Calculated properties

Calculations on Ba2CuGeSi2 (Pmm2) with r²SCAN+rVV10 yield a shear modulus of 39 GPa and a Young's modulus of 95 GPa.